Calculated properties

Formula & Functional & Remark & Electron Schottky barrier [eV] & Hole Schottky barrier [eV] \\
\hline
diamond(110)/ScGa$_2$ interface & r2SCAN with HSE06 band edges & this method failed its lab check & 4.04 & 1.26 \\
Ti(10$\bar{1}$0) on top of Te(10$\bar{1}$0) & r2SCAN+rVV10 with HSE06 band edges & this method failed a lab check: a barrier's change between two metals on one substrate & 0.32 & 0.09 \\